1. ordered Hf0.5Zr0.5O2 (space group Pc, #7), N-on-O substitution (N(O)), 2Hf+2Zr-coordinated O site (mean 2.19 Å), net spin polarization 1 μB in the +6 charge state and 0 μB in the +5 charge state: r²SCAN (remark: it has rearranged away from the named sites; one charge is never the lowest (negative U); an unsure charge correction; one charge would lose its carrier to a band; a lower structure may be missing) mass-weighted lattice relaxation ΔQ between the +6 and +5 charge states 2.79 amu^½ Å, largest shift in atomic position between the relaxed +6 and +5 charge states 0.14 angstrom
2. c-Si, S-Bi pair (S(Si)–Bi(Si)), spin-polarized, total moment 0 μB at charge state +1 and 1 μB at charge state 0: HISS (remark: it has rearranged away from the named sites) mass-weighted lattice relaxation ΔQ between the +1 and 0 charge states 0.53 amu^½ Å, largest shift in atomic position between the relaxed +1 and 0 charge states 0.05 angstrom
3. 4H-SiC (space group P63mc, #186), Al-on-C substitution (Al(C)), C(h) site, total magnetization 1 μ_B (q = 0) and 0 μ_B (q = -1), metastable structure at q = -1: r²SCAN (remark: the same atoms are lower as another defect) mass-weighted lattice relaxation ΔQ between the 0 and -1 charge states 0.76 amu^½ Å, largest shift in atomic position between the relaxed 0 and -1 charge states 0.07 angstrom
4. 2H-AlN, Fe-on-Al substitution (Fe(Al)), spin-polarized, total moment 4 μB at charge state +1 and 5 μB at charge state 0: r²SCAN mass-weighted lattice relaxation ΔQ between the +1 and 0 charge states 0.89 amu^½ Å, largest shift in atomic position between the relaxed +1 and 0 charge states 0.12 angstrom
5. beta-Si3N4 (space group P63/m), vacancy of N next to interstitial H, on the N site with 3 Si neighbours at a mean 1.73 Å, net spin 1 μB at charge +1 and 0 μB at charge 0, in a metastable form at charge +1: DD-r2SCAN (remark: one charge is never the lowest (negative U)) mass-weighted lattice relaxation ΔQ between the +1 and 0 charge states 2.86 amu^½ Å, largest shift in atomic position between the relaxed +1 and 0 charge states 0.35 angstrom